First-principles data

[ωB97X-D3(BJ)] gaseous Co(O2CH)⁻, quartet, rearranged, anion of: (formato)cobalt: zero-point energy = 0.603 eV, lowest harmonic wavenumber = 76 cm-1, highest harmonic wavenumber = 2853 cm-1
[ωB97X-D3(BJ)] gaseous SnF2I⁻, singlet, anion of: difluoroiodotin: zero-point energy = 0.100 eV